Calculated properties

- Al4 Au3 La2 Ni1 in #115: r2SCAN meta-GGA shear modulus 32.4 GPa, Young's modulus of elasticity 88.1 GPa, Poisson's ratio 0.36, mass density 8.56 g/cm3, incompressibility K 104 GPa, universal elastic anisotropy index 0.38
- Cu1 La1 O8 W2 in #2: r2SCAN meta-GGA shear modulus 38.4 GPa, Young's modulus of elasticity 101 GPa, Poisson's ratio 0.32, mass density 7.10 g/cm3, incompressibility K 85.0 GPa, universal elastic anisotropy index 0.86
- Cu3 La2 Ru1 Sn4 in #115: r2SCAN meta-GGA shear modulus 33.2 GPa, Young's modulus of elasticity 88.6 GPa, Poisson's ratio 0.33, mass density 8.00 g/cm3, incompressibility K 88.9 GPa, universal elastic anisotropy index 0.16
- Ag4 Ca1 Ge2 in #65: r2SCAN meta-GGA shear modulus 27.5 GPa, Young's modulus of elasticity 73.9 GPa, Poisson's ratio 0.34, mass density 7.49 g/cm3, incompressibility K 76.9 GPa, universal elastic anisotropy index 0.67
- Ga1 La1 N1 in #166: r2SCAN meta-GGA shear modulus 52.2 GPa, Young's modulus of elasticity 132 GPa, Poisson's ratio 0.27, mass density 6.39 g/cm3, incompressibility K 95.3 GPa, universal elastic anisotropy index 0.81
- Al3 Au1 Hf3 Ir2 in #189: r2SCAN meta-GGA shear modulus 86.6 GPa, Young's modulus of elasticity 223 GPa, Poisson's ratio 0.29, mass density 12.7 g/cm3, incompressibility K 174 GPa, universal elastic anisotropy index 0.35
- C5H6N3Br in P-1: r2SCAN+rVV10 shear modulus 4.3 GPa, Young's modulus of elasticity 11.4 GPa, Poisson's ratio 0.32, mass density 1.94 g/cm3, incompressibility K 9.8 GPa, universal elastic anisotropy index 8.2
- Cu2 In1 Zr2 in #65: r2SCAN meta-GGA shear modulus 51.7 GPa, Young's modulus of elasticity 134 GPa, Poisson's ratio 0.30, mass density 7.77 g/cm3, incompressibility K 110 GPa, universal elastic anisotropy index 1.5
- NaCN phase III: r2SCAN meta-GGA shear modulus 13.1 GPa, Young's modulus of elasticity 33.5 GPa, Poisson's ratio 0.28, mass density 1.73 g/cm3, incompressibility K 24.5 GPa, universal elastic anisotropy index 1.5; vs observed: NaCN (cubic, Fm-3m): density 1.6 g/cm³
- HgGaCl3 in P21: r2SCAN+rVV10 shear modulus 8.8 GPa, Young's modulus of elasticity 22.2 GPa, Poisson's ratio 0.27, mass density 4.95 g/cm3, incompressibility K 14.1 GPa, universal elastic anisotropy index 3.0
- Na2Sn2S3 in Cm: r2SCAN+rVV10 shear modulus 16.0 GPa, Young's modulus of elasticity 39.7 GPa, Poisson's ratio 0.24, mass density 3.56 g/cm3, incompressibility K 24.8 GPa, universal elastic anisotropy index 0.56
- Sb3 Si3 Zr10 in #189: r2SCAN meta-GGA shear modulus 50.6 GPa, Young's modulus of elasticity 133 GPa, Poisson's ratio 0.32, mass density 6.77 g/cm3, incompressibility K 121 GPa, universal elastic anisotropy index 0.59